Computed values

DFT-r2SCAN predicts that Hf₆ZrSnO₁₆ (001) [P4̄2m, No. 111] has a γ_surf of 1.6 J m-2.
DFT-r2SCAN gives NbW₉ (012) [P2/m, No. 10] a γ_surf of 3.7 J m-2.